Crystal  Case  Functional  Remark  Apparent activation energy relative to the gas-phase reactant [eV]
dissociation of adsorbed O2 into 2 adsorbed O atoms on Rh(111) at a Cl precoverage of 6.0 nm⁻²  simulation cell of 1.01 nm² in the surface plane  r²SCAN+rVV10//rev-vdW-DF2  the same calculation in rev-vdW-DF2 missed its lab check on clean surfaces' barriers; any barrier to entering the layer is left out; the slab's lower magnetic state isn't used  -0.82
reaction Mo(CH2CHCH2)Cp(CO)2* → Mo(CH2CHCH2)(CO)2* + (Cp)* on Mo(110) precovered with 2.9 CH2CHCH2 per nm²  simulation cell of 1.75 nm² in the surface plane  optB88-vdW//rev-vdW-DF2  the same calculation in rev-vdW-DF2 missed its lab check on clean surfaces' barriers; the layer rearranges into a higher form than its reference, and a lower one may exist; the search may have missed a lower arrangement of the layer; a lower path may have been missed; only an estimate, as no saddle converged; DFT didn't follow the whole path  0.54